Computed values

At the GGA-PBE level, the (100) surface of CsPbBr3 (cesium lead bromide) (I4/mcm) (4.0 Å film) (remark: doubtful: it includes the strain energy of another functional's geometry) shows a surface energy of 0.21 J/m².
At the RPBE level, TiVSi2(100) surface (Immm) (3.4 Å film) (remark: doubtful: it includes the strain energy of another functional's geometry) shows a surface energy of 1.58 J/m².
According to GGA-PBEsol, FeNiB (Fmmm) has an electronic DOS in a window of about ±0.2 eV centered on the Fermi energy of 0.848 states/eV per atom, a spin polarization near EF of -7.64 % and a maximum atom-resolved spin moment of 1.591 μB.
At the GGA-PBE level, ScAgS2(11-20) surface (R3m) (7.4 Å film) shows an ionization potential (IP) of 5.66 eV.
According to GGA-PBE, a (11-20) film of YGa2 (about 13 Å thick, with Si for the outermost Ga) has a workfunction of 4.06 eV.
At the GGA-PBE level, the (110) surface of NaI (Fm-3m) (6.8 Å film) shows an ionization potential (IP) of 5.32 eV. Experiment gives NaI (Fm-3m) an ionisation energy of 7.3 eV (photoemission threshold).
According to PET-OMAD-S (machine-learned potential), RuNiSi4(101) surface (P4/mmm) (6.4 Å film) has a surface energy of 1.29 J/m².
According to PET-OMAD-S (machine-learned potential), LaY4N5(11-20) surface (R-3m) (5.3 Å film) has a surface energy of 2.30 J/m².
According to MACE-MPA-0 (machine-learned potential), the (100) surface of Cu3SbSe4 (I-42m) (5.7 Å film) has a surface energy of 0.47 J/m².
According to GGA-PBE, InGaMgO4(11-20) surface (R3m) (6.8 Å film) has a surface energy of 1.06 J/m².
According to HSE06, rhombohedral bismuth selenide (R-3m) has a computed direct gap Eg,dir of 0.577 eV. Experimentally, it has a band gap of 0.28 eV (tetradymite type).
At the GGA-PBE level, ZrWC2(11-20) surface (P-6m2) (4.6 Å film) shows a computed energy band gap of 0.00 eV.
According to TPSS, a (10-10) film of GaN (about 8 Å thick, with In for the outermost Ga) has a CBM depth below vacuum of 4.32 eV.
According to GGA-PBE, MnVN2(11-20) surface (R-3m) (7.2 Å film) has a net magnetic moment μ of 0.79 μB/atom.
At the GGA-PBEsol level, the (111) surface of L12 AuCu3 (Pm-3m) (8.6 Å film) (remark: doubtful) shows an electronic DOS in a window of about ±0.2 eV centered on the Fermi energy of 0.185 states/eV per atom.
At the HSE06 level, ScAlN2(11-20) surface (R3m) (11.5 Å film) shows a computed direct gap Eg,dir of 2.920 eV.
According to GGA-PBE, fcc tin(111) surface (13.9 Å film) has a workfunction of 3.84 eV. Experiment gives Sn (A5, I41/amd) a work function of 4.31 eV (photoelectric).
At the GGA-PBE level, a Ga atom occupying a Si lattice site in A15 trichromium silicide (12.5% Ga) shows a unit-cell edge length a of 4.523 angstrom, an average of the 12 shortest interatomic distances from the doping site of 2.556 angstrom and a volume change per atom of 0.665 %.
At the GGA-PBEsol level, a neutral O vacancy in HfO2 (hafnium oxide) (P42/nmc) (24-atom cell, Hf-rich) shows a formation energy E_f of 0.89 eV.
According to GGA-PBEsol, Mo6C5(110) surface (C2/m) (4.4 Å film) has a workfunction of 4.01 eV.
According to LDA, the (100) surface of GaAl2P2N (Imm2) (5.4 Å film) has an ionization potential (IP) of 5.28 eV.
At the GGA-PBE level, a neutral W vacancy in WTaN2 (P-6m2) (36-atom cell) shows an electronic DOS in a window of about ±0.4 eV centered on the Fermi energy of 0.192 states/eV per atom.
According to GGA-PBE, NiRu(101) surface (P4/mmm) (4.2 Å film) has a surface energy of 1.92 J/m².
At the GGA-PBE level, the (10-10) surface of CoAl (cobalt aluminide) (R-3m) (6.3 Å film) shows a surface energy of 1.50 J/m².